First-principles data

## SrLaInO4 (Pca21), Li on Sr's site
r2SCAN with HSE06 band edges results
remark: further charges may be stable
(0/−1) charge transition level above the VBM: 0.93 eV
(0/−1) charge transition level below the CBM: 3.38 eV

## Ga6AuCa(100) (P4/mmm, No. 123), top layer CaAuGa2, then 4 Ga
r²SCAN results
workfunction: 3.99 eV

## In4As3P (P-43m, No. 215), As vacancy defect (Vac_As)
r2SCAN+rVV10 with HSE06 band edges results
remark: further charges may be stable
(+1/−1) charge transition level above the VBM: 0.57 eV
(+1/−1) charge transition level below the CBM: 0.09 eV

## orthorhombic Zr2WO12P2, H interstitial defect (H_i)
r2SCAN with HSE06 band edges results
(+1/0) charge transition level above the VBM: 3.90 eV
(+1/0) charge transition level below the CBM: 1.38 eV

## Ruddlesden-Popper ZrBa2O4 (I4/mmm, No. 139), substitutional K impurity at the Ba site (K_Ba)
r2SCAN with HSE06 band edges results
zero-phonon energy for electron capture at a centre of charge 0: 3.76 eV
relaxation energy E_rel (electron capture, initial charge 0): 1.13 eV
mean energy of the phonons coupled to electron capture by a center of charge 0: 44 meV
Huang–Rhys factor (lower bound) for electron capture in the 0 charge state: 25.9
classical activation energy for non-radiative electron capture by a centre of charge 0: 1.55 eV
luminescence peak if a centre of charge 0 captures an electron radiatively: 2.64 eV

## half-Heusler IrMnSb(100), top layer half a plane of Ir, then MnSb
r²SCAN results
direction-averaged surface stress (tensile positive): 0.8 N/m

## Mg2Li2P3O9N (P213, No. 198), substitutional F impurity at the O site (F_O), site 12b at 0.01 0.89 0.21, in equilibrium with the phases into which the crystal would decompose
r2SCAN with HSE06 band edges results
formation energy (charge +1, Fermi level at VBM): -2.38 eV
formation energy (charge 0, Fermi level at VBM): 2.50 eV
formation energy (charge -1, Fermi level at VBM): 6.12 eV

## sinoite (Si2N2O), H–B defect pair (H_i–B_Si)
r²SCAN results
(+1/0) charge transition level above the VBM: -0.24 eV

## Ba2ZnMoO6 (Fm-3m), Mo on Zn's site, in the growth that favours it most
r2SCAN with HSE06 band edges results
formation energy (EF = Eg/2): -5.77 eV

## SrBaAs2(11-20) (P-62m, No. 189), top layer Sr, then 2 Sr, from the bulk band edges
HSE results
CBM depth below vacuum: 1.44 eV

## IrVTi2(100) (Ama2, No. 40), top layer TiVIr, then Ti
r²SCAN results
workfunction: 4.46 eV

## triclinic Mo2Ag2O7, substitutional Cl impurity at the O site (Cl_O), site 2i at 0.17 0.05 0.67
HSE results
(+1/0) charge transition level above the VBM: 2.06 eV
(+1/0) charge transition level below the CBM: 1.03 eV

## AgIrS2O8 (C2/m, No. 12), substitutional C impurity at the O site (C_O), site 8j at 0.02 0.26 0.29
DD-RSH-CAM results
(+1/0) charge transition level above the VBM: 1.49 eV
(+1/0) charge transition level below the CBM: 4.39 eV
(0/−1) charge transition level above the VBM: 3.39 eV
(0/−1) charge transition level below the CBM: 2.49 eV
(−1/−2) charge transition level above the VBM: 5.63 eV
(−1/−2) charge transition level below the CBM: 0.25 eV

## orthorhombic ZnSiN2, Si vacancy defect (Vac_Si)
HSE results
remark: further charges may be stable
zero-phonon energy for electron capture at a centre of charge +1: 2.84 eV
relaxation energy E_rel (electron capture, initial charge +1): 1.12 eV
luminescence peak if a centre of charge +1 captures an electron radiatively: 1.72 eV
PL FWHM (300 K, electron capture, initial charge +1): 0.69 eV

## CdMgSi2P4 (I-4, No. 82)
r²SCAN results
volume: 21.0 A^3/atom

## Al2S3 (I41/amd)
r²SCAN results
Al–S nearest-neighbor distance: 2.27 Å